Calculated properties

compound	system	functional	remark	result
amorphous In-Ga oxide (In:Ga = 2:1)	In atom (neighbours O at 2.08, 2.09, 2.14 and 2.19 Å; H at 1.83 Å; nearest metal In at 3.29 Å; 1.83 Å from the defect) at two interstitial H from a split H2 (charge 0; as one H on metal and a hydroxyl; the metals nearest to either H are In at 1.8 Å, Ga at 2.6 Å, In at 2.7 Å, In at 2.7 Å and In at 2.8 Å)	r2SCAN	such values missed their lab check, which had only other elements; a learned potential made the glass	C_Q(¹¹⁵In) 247 MHz; quadrupolar asymmetry 0.44
amorphous In-Ga-Zn-O (In:Ga:Zn = 3:1:1)	In atom (bonded to 6 O at 2.09 to 2.34 Å), no defects, quench #7	LAK on r²SCAN geometries	such values missed their lab check, which had only other elements; a learned potential made the glass	C_Q(¹¹⁵In) -176 MHz
amorphous In-Ga-O with In:Ga = 1:1	In atom (bonded to 5 O; 3.73 Å from the defect) at an O vacancy with one H 2.1 Å away (charge -1; as H on metal; the missing O was bonded to 2 In and 1 Ga; the metals nearest to the vacant site are Ga at 1.6 Å, In at 2.0 Å, In at 2.2 Å, In at 3.7 Å and Ga at 3.7 Å)	r2SCAN	such values missed their lab check, which had only other elements; a learned potential made the glass; it may ionize in a larger cell; metals trap two of the electrons, and in HSE06 such forms are almost never as stable as charge +1	C_Q(¹¹⁵In) 233 MHz; quadrupolar asymmetry 0.85
amorphous In-Zn-O with In:Zn = 2:1	In atom (bonded to 6 O; 4.00 Å from the defect) at an O vacancy (charge +2; the missing O was bonded to 3 In and 1 Zn; nearest metals Zn at 2.0 Å, In at 2.4 Å, In at 2.5 Å, In at 2.6 Å and In at 3.3 Å)	HSE06 on r²SCAN geometries	such values missed their lab check, which had only other elements; a learned potential made the glass; the sign means little, as η is near 1	C_Q(¹¹⁵In) -266 MHz